Computed values

We ran Hartree-Fock on CuLaS3Sn (#11) and found that its calculated direct gap Eg,dir is 7.417 eV.
We ran DFT-r2SCAN on CsInBr3 (Imm2) (-4.5% biaxial strain in the (001) plane, other dimensions held) and found that its calculated direct gap Eg,dir is 3.019 eV.
When ZnGeAs2 (I-42d) (on the lattice of ZnGeP2) is calculated with GW (G0W0@r²SCAN), the calculated direct gap Eg,dir is 1.389 eV. Experiment gives unstrained ZnGeAs2 (chalcopyrite, I-42d) a band gap of 1.15 eV (300 K).
When layered hexagonal MgMoN2 (+3% (0001) biaxial strain) is calculated with HSE12, the calculated direct gap Eg,dir is 2.357 eV.
We ran DFT-HSE06 on Ba3MgN2O (#123) and found that its calculated direct gap Eg,dir is 0.919 eV, its reciprocal of the direction-averaged inverse hole effective mass is 0.669 m₀, its Hill-averaged shear modulus GH is 25.10 GPa, its Hill Young's modulus EH is 65.97 GPa, its stiffness matrix element C11 is 93.18 GPa and its stiffness matrix element C12 is 26.56 GPa.
When Hf2S4Se2Ti (#164) is calculated with r²SCAN+rVV10, the calculated direct gap Eg,dir is 0.237 eV.
When K2CaCdBi2 (P-4m2) is calculated with r²SCAN+rVV10, the calculated direct gap Eg,dir is 0.482 eV.
When GeK4P4Si (#23) (uniaxial [001] strain of +2%, laterally clamped) is calculated with DFT-HSE06, the calculated direct gap Eg,dir is 2.270 eV.
When Ag2CdS4Zr (#121) (-1% (100) biaxial strain) is calculated with DD-r²SCANH, the calculated direct gap Eg,dir is 2.900 eV.
We ran DFT-r2SCAN on Ge3N8SiSn2 (#160) (uniaxial [0001] strain of +1.5%, laterally clamped) and found that its calculated direct gap Eg,dir is 1.782 eV.
When MgZrO3 (R3c) is calculated with DFT-HSE06, the calculated direct gap Eg,dir is 6.523 eV.
We ran r²SCANh+SOC on clausthalite (PbSe) and found that its calculated direct gap Eg,dir is 0.318 eV. In the lab, it shows a smallest direct gap of 0.29 eV (rocksalt, 300 K).
We ran HISS on FrK2O4Ta (#121) and found that its calculated direct gap Eg,dir is 5.782 eV, its reciprocal of the direction-averaged inverse hole effective mass is 2.446 m₀, its Hill-averaged shear modulus GH is 11.39 GPa, its Hill Young's modulus EH is 30.53 GPa, its stiffness matrix element C11 is 68.05 GPa and its stiffness matrix element C12 is 18.29 GPa.
When InS (#166) is calculated with LDA (VWN), the calculated direct gap Eg,dir is 0.536 eV. In the lab, InS (β, orthorhombic) shows a smallest direct gap of 2.58 eV.
When BrLaO2Pb (#107) is calculated with r²SCANh, the calculated direct gap Eg,dir is 4.278 eV.
We ran optB86b-vdW on Al3As5B2 (#160) and found that its calculated direct gap Eg,dir is 0.443 eV.